LuRhO₃ perovskite / HSE06 / theoretical band gap 2.76 eV; vs observed: band gap 2.2 eV (perovskite, approximate)
Ca₂ZnSi₂O₇ (P4̄2₁m) / r²SCAN / theoretical band gap 4.74 eV
Y₅BiP₄ (R3̄m) / HSE06 / theoretical band gap 0.00 eV
strontium selenate (SrSeO₄) (I4₁/a) / HSE06 / theoretical band gap 5.92 eV
Zn4O(AsO4)2 (P21/c) / DD-r²SCANH with spin-orbit coupling / theoretical band gap 5.30 eV
PbTi₂O₆ (C2/m) / HSEsol / theoretical band gap 2.43 eV
VCoGe (Pnma) / r²SCAN / theoretical band gap 0.00 eV
4H-zinc(II) sulfide / an optimally tuned hybrid with spin-orbit coupling / theoretical band gap 4.11 eV; vs observed: band gap 3.85 eV (4H)
Zn₂SeS (P4̄m2) / r²SCAN+rVV10 / theoretical band gap 2.17 eV
SrLaMgRuO₆ (Pc) / HSE06 / theoretical band gap 2.74 eV
SnPN₃ (P2₁) / r²SCAN / theoretical band gap 2.69 eV
K₂NaCl₃ (P3̄m1) / HSE06 / theoretical band gap 6.33 eV
MgHg₄Te₅ (I4̄) / HSE06 / theoretical band gap 0.57 eV
SrCu₂GeSe₄ (Ama2) / r²SCAN+rVV10 / theoretical band gap 0.91 eV
GaAlO₂ (Ima2) / HSE06 / theoretical band gap 2.09 eV
zinc-blende GeSi (F-43m) / DD-r²SCANH with spin-orbit coupling / theoretical band gap 1.02 eV; vs observed: Si0.5Ge0.5 (alloy, amorphous): optical gap 1.45 eV (film, hydrogenated a-Si,Ge:H, about 50 at.% Ge, glow discharge, Tauc plot)
Tl2Cu2ZrTe4 (C2/m) / HSE06 (remark: without spin-orbit coupling) / theoretical band gap 0.18 eV
AgZn₂InSe₄ (I4̄2m) / an optimally tuned hybrid with spin-orbit coupling / theoretical band gap 1.78 eV
Cu₂InAlTe₄ (I4̄) / HSE06 / theoretical band gap 1.55 eV
CsSH (I4/m) / DD-r²SCANH with spin-orbit coupling / theoretical band gap 5.86 eV
Mg₂Pt₃O₈ (P6₃mc) / r²SCAN / theoretical band gap 1.54 eV
Al10Si2O19 (Pm) / HSE06 / theoretical band gap 5.79 eV
ZnGaPS (R3m) / HSEsol / theoretical band gap 2.68 eV
Ag₂HgSnTe₄ (I4̄) / HSE06 / theoretical band gap 0.47 eV